r2SCAN predicts that Fe2P-type Mn2P (P-62m) (remark: the magnetic order is undecided) has a net magnetization of 1.37 μ_B/atom.
r2SCAN predicts that Ti<sub>4</sub>GaGe (P-6, no. 174) has a K<sub>0</sub> of 129 GPa.
r2SCANh predicts that Ca<sub>2</sub>SnAsS<sub>6</sub>O<sub>24</sub> (R3, no. 146) has a calculated smallest direct gap of 2.70 eV, a calculated energy gap including spin-orbit interaction of 2.63 eV, a mass per unit volume of 2.91 g/cc and a decomposition energy (negative if stable) of 24 meV/atom.
r2SCAN gives Ni<sub>2</sub>SiP (Pbca, no. 61) a mass per unit volume of 5.96 g/cc, a decomposition energy (negative if stable) of 23 meV/atom, an E<sub>coh</sub> of 4.80 eV/atom and a N(E<sub>F</sub>) of 0.35 per eV per atom.
the study of a defect (r2SCAN+rVV10, along one configuration coordinate) predicts that an As<sub>Se</sub> center in CdBe<sub>3</sub>Se<sub>4</sub> (I-42m, no. 121) has a width of the acceptor-related luminescence band at room temperature of 0.36 eV and a Huang–Rhys parameter S of the defect center of 8.9.
HSE06 predicts that BeIn<sub>2</sub>S<sub>4</sub> (I-4, no. 82) has a cell volume per atom of 22.3 Å³ per atom.
the study of a defect in HSE06 (with r2SCAN's lattice and size correction) gives a V<sub>O</sub> center in Ba<sub>2</sub>Ti<sub>3</sub>O<sub>8</sub> (C2/m, no. 12) a HSE06 energy separation between the deepest anion vacancy level and the nearer band edge of 0.77 eV.
r2SCAN predicts that W<sub>13</sub>PbAs<sub>2</sub> (P4/mmm, no. 123) has a mass per unit volume of 16.82 g/cc, a decomposition energy (negative if stable) of 66 meV/atom, an E<sub>coh</sub> of 6.98 eV/atom and a N(E<sub>F</sub>) of 0.47 per eV per atom.
HSE06 gives Li2HfCl6 (R-3) a calculated bandgap energy of 5.49 eV.
DD-r2SCANH with spin-orbit coupling predicts that BaSr<sub>2</sub>CuSbTe<sub>2</sub> (P6<sub>3</sub>/mmc, no. 194) has a calculated bandgap energy of 1.04 eV.
optB86b-vdW gives BiO(NO<sub>3</sub>) (P2<sub>1</sub>/c, no. 14) a ΔH<sub>f</sub> of -0.83 eV/atom.
r2SCAN+rVV10 gives K<sub>2</sub>PbSnBr<sub>2</sub>Cl<sub>4</sub>(0 1 0) surface (P1, no. 1) (remark: perhaps lowered by a distortion) a specific surface energy of 0.25 J/m².
r2SCAN gives NaTaPd<sub>6</sub>(1 0 0) surface (P4/mmm, no. 123) a workfunction of 3.34 eV.
r2SCAN predicts that MnFe<sub>7</sub>Co<sub>3</sub>Al (Pmm2, no. 25) has a net magnetization of 0.00 μ_B/atom.
r2SCAN+rVV10 predicts that Li<sub>2</sub>CdSiS<sub>4</sub>(0 0 1) surface (I-42m, no. 121) has a semilocal IP of 6.97 eV and a semi-local DFT electron affinity (EA) of 5.15 eV.
r2SCAN+rVV10 predicts that Na<sub>3</sub>Ba<sub>4</sub>AgTe<sub>3</sub>SeF<sub>4</sub> (Cm, no. 8) has a mass per unit volume of 5.13 g/cc, a decomposition energy (negative if stable) of 26 meV/atom and an E<sub>coh</sub> of 4.30 eV/atom.
r2SCAN predicts that Hf<sub>3</sub>Hg<sub>2</sub>B<sub>4</sub> (P-3m1, no. 164) has a K<sub>0</sub> of 161 GPa.
r2SCAN gives Ag<sub>2</sub>BeSnS<sub>4</sub> (I-42m, no. 121) a K<sub>0</sub> of 66 GPa.
r2SCAN predicts that CaScIr(0 0 1) surface (P4/nmm, no. 129) has a workfunction of 2.88 eV.
r2SCAN predicts that Ag<sub>4</sub>Zn<sub>3</sub>(1 0 3) surface (I4/mmm, no. 139) has a workfunction of 4.22 eV.
HSEsol gives (NH4)3LiSn4F12 (P1) a ΔH<sub>f</sub> of -1.61 eV/atom.
r2SCAN0 predicts that Y<sub>2</sub>Mo<sub>3</sub>O<sub>12</sub> (R-3c, no. 167) has a calculated bandgap energy of 6.74 eV. In experiments on Y2Mo3O12 (phase not stated), the optical gap is 4.1 eV (undoped, sol-gel sample, absorbs water, optical absorption).
HSE06 predicts that Ba<sub>3</sub>SnS<sub>5</sub> (I4/mcm, no. 140) has a calculated smallest direct gap of 2.71 eV and a calculated energy gap including spin-orbit interaction of 2.71 eV.
r2SCAN+rVV10 gives Tl<sub>2</sub>Si<sub>4</sub>O<sub>9</sub> (P6<sub>3</sub>/m, no. 176) a mass per unit volume of 5.97 g/cc, a decomposition energy (negative if stable) of 18 meV/atom and an E<sub>coh</sub> of 5.91 eV/atom.